Calculated properties

* CNH* → NH* + C* on the Ni-terminated δ-Ni$_2$Si(100) surface (b < a < c): rev-vdW-DF2 (remark: this method missed its lab check) reaction barrier measured from the adsorbed reactant 1.85 eV
* the reaction CH3* → CH2* + H* on Co/Si-terminated CoSi(100): r2SCAN+rVV10//rev-vdW-DF2 (remark: the same calculation in rev-vdW-DF2 missed its lab check; the slab's lower magnetic state isn't used) reaction barrier measured from the adsorbed reactant 0.57 eV
* acetylacetonate detachment step Al(C5H7O2)Cl* → AlCl* + C5H7O2* on CoAl(110) (Al/Co-terminated), acac: acetylacetonate: rev-vdW-DF2 (remark: this method missed its lab check; the program warned about an electronic state; DFT didn't follow the whole path) reaction barrier measured from the adsorbed reactant 0.78 eV
* hydrogen loss from adsorbed NH$_2$ (NH$_2$* → NH* + H*) on the Mo/Si-terminated (110) slab of tetragonal MoSi$_2$: rev-vdW-DF2 (remark: this method missed its lab check; a much lower path may exist) reaction barrier measured from the adsorbed reactant 1.14 eV
* the reaction CH3NH* → CH2NH* + H* on Ru(10-15): r2SCAN+rVV10//rev-vdW-DF2 (remark: the same calculation in rev-vdW-DF2 missed its lab check) reaction barrier measured from the adsorbed reactant 0.46 eV
* the reaction CH3CCHC(C)O* → CH3CCHCC* + O* on Mo(321): optB88-vdW//rev-vdW-DF2 (remark: the same calculation in rev-vdW-DF2 missed its lab check) reaction barrier measured from the adsorbed reactant 0.59 eV
* splitting of chemisorbed Al(C$_2$H$_5$)I$_2$ into adsorbed Al(C$_2$H$_5$)I and an iodine adatom on Al-terminated θ-CuAl$_2$(001): rev-vdW-DF2 (remark: this method missed its lab check) reaction barrier measured from the adsorbed reactant 0.18 eV, transition-state energy referenced to the vapor-phase reactant -1.81 eV
* the reaction CH3N* → CH3* + N* on Cu(111): r2SCAN+rVV10//rev-vdW-DF2 (remark: the same calculation in rev-vdW-DF2 missed its lab check) reaction barrier measured from the adsorbed reactant 2.15 eV
* formation of Al* and H* from AlH* on an Al$_3$Ta(110) slab with Al termination: rev-vdW-DF2 (remark: this method missed its lab check) reaction barrier measured from the adsorbed reactant 0.04 eV
* SiHF$_3$_ads → SiF$_3$_ads + H_ads on silicon-terminated tetragonal WSi$_2$(112): rev-vdW-DF2 (remark: this method missed its lab check) reaction barrier measured from the adsorbed reactant 0.59 eV, transition-state energy referenced to the vapor-phase reactant 0.36 eV
* reaction Pt(acac)2* → Pt(acac)* + acac* on Si-terminated PtSi(011) (axes b < a < c), acac: acetylacetonate: rev-vdW-DF2 (remark: this method missed its lab check; DFT didn't follow the whole path) reaction barrier measured from the adsorbed reactant 0.20 eV, transition-state energy referenced to the vapor-phase reactant -1.91 eV
* surface reaction AlHF_ads → AlH_ads + F_ads on single-crystal W(110): r2SCAN+rVV10//rev-vdW-DF2 (remark: the same calculation in rev-vdW-DF2 missed its lab check) reaction barrier measured from the adsorbed reactant 1.26 eV
* CHOH(a) → CH(a) + OH(a) on the rhodium (111) surface: rev-vdW-DF2 (remark: this method missed its lab check) reaction barrier measured from the adsorbed reactant 0.56 eV
* Sc(C$_2$H$_4$)Br$_2$* → ScBr$_2$* + C$_2$H$_4$* on Al/Sc-terminated Al$_3$Sc(111): r2SCAN+rVV10//rev-vdW-DF2 (remark: the same calculation in rev-vdW-DF2 missed its lab check) reaction barrier measured from the adsorbed reactant 0.57 eV
* *CH$_2$CCHCCH → *CH$_2$CCHCC + *H on the Al/Ni-terminated NiAl(110) facet: r2SCAN+rVV10//rev-vdW-DF2 (remark: the same calculation in rev-vdW-DF2 missed its lab check) reaction barrier measured from the adsorbed reactant 0.95 eV, transition-state energy referenced to the vapor-phase reactant -2.51 eV
* the reaction NH2NH* → NH2N* + H* on N-terminated ε-TaN(10-11): RPBE//rev-vdW-DF2 reaction barrier measured from the adsorbed reactant 0.81 eV
* the reaction SiOH* → OH* + Si* on Si-terminated Mo5Si3(110): r2SCAN+rVV10//rev-vdW-DF2 (remark: the same calculation in rev-vdW-DF2 missed its lab check) reaction barrier measured from the adsorbed reactant 1.20 eV
* cyclo[C(CH$_3$)(NCH$_3$)N(CH$_3$)SiH]* + * → cyclo[C(CH$_3$)(NCH$_3$)N(CH$_3$)Si]* + H* over Ir(111): RPBE//rev-vdW-DF2 (remark: a bond is so stretched that an adsorbate may be little more than its pieces) reaction barrier measured from the adsorbed reactant 0.44 eV
* the reaction CH2OH* → CHOH* + H* on Ru/Si-terminated CsCl-type RuSi(110): r2SCAN+rVV10//rev-vdW-DF2 (remark: the same calculation in rev-vdW-DF2 missed its lab check) reaction barrier measured from the adsorbed reactant 0.74 eV
* the reaction HCl* → Cl* + H* on Si-terminated C49-TiSi2(021) (axes a < c < b): r2SCAN+rVV10//rev-vdW-DF2 (remark: the same calculation in rev-vdW-DF2 missed its lab check) reaction barrier measured from the adsorbed reactant 0.05 eV, transition-state energy referenced to the vapor-phase reactant -0.19 eV
* the reaction CNH2* → NH2* + C* on Al-terminated Al3Ti(110): rev-vdW-DF2 (remark: this method missed its lab check) reaction barrier measured from the adsorbed reactant 0.91 eV